Computed values

Within r²SCAN+rVV10, Ce3LiNa4Se8 (space group R-3m) is found to have an electrons per atom (filled shells, Ce 5d) of 2.1, an electrons per atom (filled shells, Ce 4f) of 1.0, a band centre from the Fermi level (filled shells, Ce 4f) of -1.01 eV, an electrons per atom (filled shells, Se 4p) of 4.7 and a band centre from the Fermi level (filled shells, Se 4p) of -2.08 eV.
V5Tl3O14 (space group P31m) was studied in r²SCAN, where its electron mass (in the ab plane) equals 1.5 m_e.
AlK2CsO3 (space group C2/m) was studied in r²SCAN, where its volume equals 18.9 Å³ per atom.
Zr2NaK3Te6 (space group C2/m) was studied in r²SCAN+rVV10, where its formation energy equals -1.21 eV per atom.